Within DFT-r2SCAN, LaPa3As4 (space group Pm-3m) is found to have a ρ of 9.31 g/cm3, a crystal binding energy relative to isolated atoms of 5.63 eV atom⁻¹ and a N(E_F) of 1.178 per eV per atom. The (0 1 1) face of monoclinic NpBi2 (space group P2_1/m) was studied in RPBE, where its DFT-RPBE adsorption energy E_ads of H equals 0.32 eV, its CO adsorption energy (RPBE) equals -0.69 eV and its E_ads(H) − E_ads(CO) (RPBE) equals 1.01 eV.